Simulation summary

formula & case & theory & remark & result \\
\hline
an adlayer of dmap on Al/Cu-terminated θ-CuAl2(101) & 1.41 nm² cell, dmap: 1-dimethylamino-2-propoxide & r2SCAN+rVV10//rev-vdW-DF2 & not checked against measurements & average formation energy per adsorbate at a coverage of 0.7 nm⁻², relative to gas-phase CH$_{4}$, H$_{2}$O, NH$_{3}$ and H$_{2}$ 2.88 eV; average formation energy per adsorbate at a coverage of 1.4 nm⁻², relative to gas-phase CH$_{4}$, H$_{2}$O, NH$_{3}$ and H$_{2}$ 3.09 eV; average formation energy per adsorbate at a coverage of 2.1 nm⁻², relative to gas-phase CH$_{4}$, H$_{2}$O, NH$_{3}$ and H$_{2}$ 3.25 eV; average formation energy per adsorbate at a coverage of 4.3 nm⁻², relative to gas-phase CH$_{4}$, H$_{2}$O, NH$_{3}$ and H$_{2}$ 3.68 eV \\
monoclinic HfO$_{2}$ & tantalum-hydrogen pair ($\mathrm{Ta_{Hf}}$–$\mathrm{H_{i}}$), charge +1, spin 1/2, about C1 symmetry, nucleus: Hf with 7 O at 2.04 to 2.24 Å, 3.53 Å from the atom with the most spin & r2SCAN on HSE06 geometries & hardly checked against measurements for such a metal; this charge is never the stable one; the isotropic part lacks core polarization & ¹⁷⁷Hf isotropic hyperfine parameter a$_{iso}$ 12.9 MHz; ¹⁷⁷Hf anisotropic hyperfine parameter b (A∥ = a + 2b) -0.46 MHz \\